| Formula | Symmetry | Method | Result | measured |
|---|---|---|---|---|
| scandium silicide Sc$_2$Si | P$\bar{6}$2m | DFT (r2SCAN) | minimum Sc–Si interatomic distance 2.72 Å | - |
| EuAt$_2$·2H$_2$O | C2/c | hybrid DFT (HSE06) | theoretical minimum direct band gap 2.87 eV | - |
| intermetallic Y$_3$Cu$_3$Al$_8$ | Immm | DFT (r2SCAN) | bare plasma frequency ω$_{pl}$ 3.34 eV; √⟨v_F²⟩ 4.56 ×10⁵ m/s; ρ·λ 21.7 ×10⁻¹⁶ Ω m²; lowest plasma frequency ω$_p$ 2.62 eV; maximum plasma energy ħω_p 3.84 eV; ρλ along the most favorable axis 16.3 ×10⁻¹⁶ Ω m² | - |
| scandium oxysulfide | Fddd | DFT (r2SCAN) | ΔH$_f$ -3.26 eV per atom | Sc2O2S (hexagonal, P63/mmc): formation enthalpy = -1828 kJ/mol (298 K) |
| barium scandium fluoride BaScF$_5$ | Immm | DFT (r2SCAN) | E_above_hull 84 meV/atom; cohesion energy 5.69 eV per atom; density 3.39 g cm⁻³ | - |
| post-titanite CaGe$_2$O$_5$ | - | GW (G0W0 from r2SCAN) | theoretical minimum direct band gap 5.72 eV; VBM quasiparticle weight Z 0.79; Z$_{CBM}$ 0.84; theoretical E$_g$^SOC 5.72 eV; theoretical direct band gap with SOC 5.72 eV | - |
| intermetallic YMgAu$_4$Ga$_2$ | R$\bar{3}$m | DFT (r2SCAN) | ε$_2$ at 3 eV excluding the intraband (Drude) term 12; ε$_2$ at 5 eV excluding the intraband (Drude) term 6.1 | - |
| Mg8AgAu2 | Immm | DFT (r2SCAN) | ρλ along the worst axis 17.5 ×10⁻¹⁶ Ω m² | - |